Computed values

| Formula | Space group | System | Functional | Density of states within about 0.4 eV of the Fermi level [states/eV per atom] |
|---|---|---|---|---|
| Sn5Ge9 | Imm2 | - | HSE06 | 0.049 |
| TaVW4Mo2 | P-4m2 | neutral antisite tantalum on the vanadium sublattice, 32-atom cell | r²SCAN+D3(BJ)-ATM | 0.422 |
| hexagonal YSi2 | - | substitutional sodium on the silicon site, 2.78% Na | HSE06 | 0.446 |
| TiSnPt2Se8 | P-1 | - | r²SCAN+SOC | 0.228 |
| Ni3Ti-type TiPt3 | - | - | r²SCAN+rVV10 | 0.493 |
| rock-salt YbP | - | neutral vacant ytterbium site, 32-atom cell | PBEsol | 4.478 |
| TaW4N5 | Cm | substitutional molybdenum on the tungsten site (site 1 of 2), 1 in 12 | SOGGA | 0.445 |
| Ca3Au4Zn2In2 | P-3m1 | neutral antisite gold on the indium sublattice, 33-atom cell | N12 | 0.483 |